Calculated properties

Co$_4$PtTi (No. 216)
functional: MACE-MPA-0 (machine-learned potential)
bulk elastic modulus: 205 GPa

Ag$_2$AlCu (No. 123)
functional: GGA-PBEsol
bulk elastic modulus: 128 GPa

CoGeNi$_3$Si (No. 156)
functional: MACE-MPA-0 (machine-learned potential)
bulk elastic modulus: 188 GPa

Si$_4$TaTi$_2$W$_4$Zr (No. 38)
functional: r²SCAN
bulk elastic modulus: 223 GPa

GaRu$_3$ (No. 221)
functional: GGA-PBEsol
bulk elastic modulus: 269 GPa

Bi$_8$PtRh$_2$Zn (No. 139)
functional: PET-OMat-S (machine-learned potential)
bulk elastic modulus: 65 GPa

Ag$_2$PtY$_3$ (No. 123)
functional: GGA-PBEsol
bulk elastic modulus: 87 GPa

AlCu$_4$La$_5$ (No. 123)
functional: GGA-PBEsol
bulk elastic modulus: 58 GPa

Mg$_6$O$_8$Sn (No. 225)
functional: MACE-MPA-0 (machine-learned potential)
bulk elastic modulus: 128 GPa

Ti2NbMoC3 (Cm)
functional: PET-OMat-S (machine-learned potential)
bulk elastic modulus: 221 GPa

CrPt$_7$ (No. 225)
functional: PET-OMat-S (machine-learned potential)
bulk elastic modulus: 195 GPa